With r2SCAN+U, we obtain for La2ZnCoO6 (space group R-3) a La-site V_zz of 7.59 ×10²¹ V/m², a lanthanum electric field gradient (EFG) asymmetry parameter of 0.00, a modulus of the lanthanum nuclear quadrupole coupling e²Qq/h of 37.8 MHz, a highest nuclear quadrupole resonance frequency of lanthanum of 8.10 MHz, a Zn-site V_zz of 0.74 ×10²¹ V/m² and a zinc electric field gradient (EFG) asymmetry parameter of 0.00.

Calculations on YScSe3 (space group Cmcm) with DFT-r2SCAN yield a r2SCAN gap without SOC of 0.50 eV.

With DFT-r2SCAN, we obtain for BaTiCuAs2 (space group I-4m2) a (ρλ)_max (worst transport axis) of 58.1 ×10⁻¹⁶ Ω m² and a current spin polarization of 43 %.

With DFT-r2SCAN, we obtain for MnPd5Sb (space group P4/mmm) a modulus of the antimony nuclear quadrupole coupling e²Qq/h of 55.7 MHz and a highest nuclear quadrupole resonance frequency of antimony of 16.7 MHz.

With r2SCAN+rVV10, we obtain for In3Se4 (space group R-3m) a ⟨V_Bader⟩(In) of 18.3 Å³ and a ⟨V_Bader⟩(Se) of 30.3 Å³.

Calculations on BaAu3Sn (space group I4mm) with DFT-r2SCAN yield an avg. Bader charge (Ba) of 1.40 e, an avg. Bader charge (Au) of -0.62 e and an avg. Bader charge (Sn) of 0.46 e.

With DFT-r2SCAN, we obtain for NdCo2As2 (space group I4/mmm) a mean imaginary dielectric constant ε₂ due to interband transitions at wavelengths of 800 to 2500 nm of 25.

Calculations on C11H11F2NO3 (space group P2_1) with r2SCAN+rVV10 yield an energy above hull (E_hull) of 227 meV/atom, a crystal binding energy relative to isolated atoms of 4.94 eV per atom and a calculated density of 1.55 g/cc.

With r2SCAN+rVV10, we obtain for AgCu2TaSe4 (space group P-42m) a modulus of elasticity in shear of 18.3 GPa, a Young's modulus of elasticity of 46.6 GPa, a lateral contraction ratio ν of 0.27, a calculated density of 6.28 g/cc, a K of 34.2 GPa and an elastic anisotropy (universal index) of 0.94.

With r2SCAN+rVV10, we obtain for NaNiPaTe3 (space group P2_1/m) a size of the spin moment per nickel atom with spin-orbit interaction included of 0.10 μ_B, a size of the spin moment per protactinium atom with spin-orbit interaction included of 0.18 μ_B and a total spin magnetic moment with spin-orbit coupling of 0.12 μB per formula unit.

With DFT-r2SCAN, we obtain for Ba6Pd2Ag (space group P-31m) a formation enthalpy of -0.35 eV per atom.

With r2SCAN+rVV10, we obtain for Fr2US4 (space group I4/mmm) an electron effective mass in the ab plane of 1.6 m₀.